We ran hybrid DFT (HSE06) on a defect pair of a La-on-Hf substitution and a F-on-O substitution (La<sub>Hf</sub>–F<sub>O</sub>) in ferroelectric orthorhombic HfO<sub>2</sub> (charge -1, spin 1/2, on the O site with 3 Hf at a mean 2.10 Å, about C1 symmetry, nucleus: Hf with 7 O at 2.03 to 2.26 Å, 5.74 Å from the atom with the most spin) (remark: this charge is never the stable one; the electron may be partly the host's own) and found that its net spin within the atom's Voronoi cell is 0.004 electrons and its N<sub>d</sub>↑ − N<sub>d</sub>↓ in the atom's PAW sphere is 0.003 electrons.